Computed values

Ba₂SrAu₃O₆ (C2/m) by r²SCAN -> density of states within about 0.4 eV of the Fermi level 1.117 states/eV per atom, highest zone-centre vibration of the computed cell 674.1 cm⁻¹, energy of mixing from BaAuO2 and SrAuO2 in the R-3m structure 1.661 meV/atom
ordered Sn₀.₂₅Ge₀.₇₅ (Cm) by GGA-PBEsol -> density of states within about 0.4 eV of the Fermi level 0.090 states/eV per atom
ZrMo₃S₅Te₃ (P3m1) by rMGGAC -> density of states within about 0.4 eV of the Fermi level 0.218 states/eV per atom, spin polarisation near the Fermi level 24.72 %, largest spin moment on one atom 0.381 μB
Mn₂GaSi (Immm) by GGA-PBEsol -> density of states within about 0.4 eV of the Fermi level 0.644 states/eV per atom, spin polarisation near the Fermi level -42.92 %, highest zone-centre vibration of the computed cell 334.7 cm⁻¹, largest spin moment on one atom 2.036 μB
TaTiVCu (Ama2) by r2SCAN+D3(BJ) -> density of states within about 0.4 eV of the Fermi level 0.971 states/eV per atom, energy of mixing from Ti2VCu and Ta2VCu in the P42/mmc structure -17.39 meV/atom
ordered PbGe₃.₅Si₀.₅ (Imm2) by r²SCAN -> density of states within about 0.4 eV of the Fermi level 0.069 states/eV per atom, highest zone-centre vibration of the computed cell 343.3 cm⁻¹
ZrWMo₂Si₈ (P4/mmm) by LDA (VWN) -> density of states within about 0.4 eV of the Fermi level 0.220 states/eV per atom
Ba₄Zn₃AgGe₄ (I4̄2m) by HSEsol -> density of states within about 0.4 eV of the Fermi level 0.287 states/eV per atom
Ti₆Ga₂BC (C2/m) by MS-PBEl -> density of states within about 0.4 eV of the Fermi level 0.656 states/eV per atom
Ag₂CuAuGa₈ (I4/mmm) by vdW-DF-cx -> density of states within about 0.4 eV of the Fermi level 0.308 states/eV per atom
CaCo₂SiSb (Fmm2) by HISS -> density of states within about 0.4 eV of the Fermi level 0.203 states/eV per atom
WTiSe3Te (P3m1), -3% biaxial strain in the (0001) plane by HSE06+D3(BJ) -> density of states within about 0.4 eV of the Fermi level 0.275 states/eV per atom, energy relative to the unstrained cell 18.81 meV/atom, mean in-plane stress, positive in tension -4.852 GPa
Ti₄IrPt₃Ge₄ (P4̄3m) by HSE -> density of states within about 0.4 eV of the Fermi level 0.511 states/eV per atom
Zr6AgIn (Pm-3) by r²SCAN -> density of states within about 0.4 eV of the Fermi level 0.927 states/eV per atom
ZnCd3S4 (Pm-3m) by LDA (remark: doubtful) -> density of states within about 0.4 eV of the Fermi level 0.227 states/eV per atom
ordered BaMg₀.₅Cd₀.₅Pt₂In (C222) by LDA -> density of states within about 0.4 eV of the Fermi level 0.466 states/eV per atom, energy of mixing from BaMgPt2In and BaCdPt2In in the I-4m2 structure -2.252 meV/atom